{"formula": "a bilayer of HfSSe (S-Hf-Se from the bottom) on ZrS2 in AbC CaB stacking", "case": "sites lettered from the bottom, anions in capitals, strained to a common lattice", "xc": "r²SCAN+rVV10", "remark": "not checked against measurements", "energy relative to AbC AbC stacking [meV per unit cell]": 73.92, "interlayer spacing between the facing atomic planes [Å]": 3.579, "electrostatic potential step (vacuum above minus below) [mV]": -19.0}